PbZnTe2 in R3m, no. 160, +2% biaxial strain parallel to (0001) by PET-OMat-S+D3(BJ) (machine-learned potential) (remark: without LO-TO splitting) → highest optical phonon frequency at Γ 196 cm-1
RhAl in P2_13, no. 198 by DFT-PBEsol → incompressibility 195 GPa
chalcopyrite ZnSnP2, +2% biaxial strain parallel to (110) by PBEsol+D3 → atomic volume 22.7 Å^3/atom
BaGe7P10 in P1, no. 1 by PET-MAD-S 1.6+D3(BJ) (machine-learned potential) → lowest zone-centre optic mode frequency (negative when imaginary) 54.26 cm-1
FeCoPt in P6_3/mmc, no. 194, under 6 GPa pressure by DFT-PBEsol → lattice parameter a 4.049 Å, c-axis length 5.139 Å, mass density 14.10 g/cm3, mean NN distance 2.415 Å, shortest center-to-vertex distance in the Fe coordination polyhedron 2.338 Å, longest Fe bond length in the first coordination shell 2.667 Å
Hf2ZrSn2Se10 in P-3m1, +1% biaxial strain in the (0001) plane by PET-MAD-S 1.6+D3(BJ) (machine-learned potential) → strain energy per atom 2.143 meV atom⁻¹, average in-plane stress (σ_xx + σ_yy)/2 (tensile > 0) 1.300 GPa
AgAlP2SeS5 in P1, no. 1 by DFT (r2SCAN) → hole effective mass (harmonic mean over directions) 0.967 m₀
Mo5Ge3 in I4/mcm, -1.5% uniaxial strain along [110] by DFT (r2SCAN) → average lateral strain 0.446 %
ordered Ge1.5Si1.5C in Pmm2, no. 25, uniaxial [001] strain of -3.6% by DFT-PBEsol → atomic volume 15.5 Å^3/atom
K5CuBi2 in R-3m, no. 166 by DFT-PBEsol (remark: doubtful) → hole effective mass (harmonic mean over directions) 0.832 m₀
YRh2AlGe in P4/nmm, no. 129 by DFT (r2SCAN) → E_form -1.00 eV atom⁻¹
Cd2Pb3S3Se2 in R-3m, no. 166 by hybrid DFT (HSE06) → absorption edge at α = 10 μm⁻¹ 2.204 eV, reflectance R at λ = 589 nm 40.41 %, 589 nm refractive index 4.476, extinction coefficient at 589 nm 0.244, 193 nm refractive index 1.059, extinction coefficient at 193 nm 1.745